Pd3Ru in P63/mmc, hexagonal, neutral palladium on the ruthenium site (Pd_Ru), ruthenium-rich, 24 atoms/cell; revTPSS (remark: doubtful: it includes the strain energy of another functional's geometry); formation energy: -1.10 eV
Ti6CN5 in P-1, neutral Ti vacancy (next to 6 N), 24-atom cell, from the pure elements; r2SCAN; formation energy: 3.71 eV